DFT results

When Sc-doped GaN in the planar-constrained layered hexagonal phase (16.7% overall cation substitution, dopants only in every other (0001) plane) (σ = 0, Ga40Sc8N48 supercell) is calculated with r2SCAN+rVV10, the a lattice parameter is 3.383 Å and the lattice constant c is 4.585 Å.
When ordered Mg0.75Hg0.25 (P6_3/mmc, No. 194) is calculated with r2SCAN, the unit-cell parameter a is 4.817 Å and the lattice parameter c is 8.607 Å. When Mg0.75Hg0.25 (P63/mmc) is measured, a = 4.83, c = 8.62 Å (Na3As type).
When Mg-Ti co-doped wurtzite GaN with 16.7% Mg and 16.7% Ti on the cation sites (film orientation (0001), 0% biaxial strain, Ga32Mg8Ti8N48 simulation cell, one quasi-random structure) is calculated with r2SCAN (remark: not checked against measurements), the a lattice parameter is 3.235 Å and the lattice constant c is 5.188 Å.
We ran r2SCAN+rVV10 on Sr-doped polar orthorhombic Hf0.75Zr0.25O2 (Pca2₁) with Sr on 3.12% of cation sites and charge-compensating vacancies on 1.56% of O sites (unstressed, disorder represented by a single Hf23Zr8SrO63 quasirandom cell) (remark: not checked against measurements) and found that its a lattice parameter is 5.253 Å, its lattice constant b is 5.034 Å and its lattice constant c is 5.076 Å.